First-principles data

Compound  System  Method  Valence band maximum below the vacuum level [eV]
rutile hafnium oxide  (100) slab, 12.0 Å thick film  LDA  7.99